Simulation summary

With SOGGA11-X, we obtain for Na2SeS in P63mc a NaSe–NaS mixing energy (P63/mmc endmembers as reference) of 13.03 meV per atom.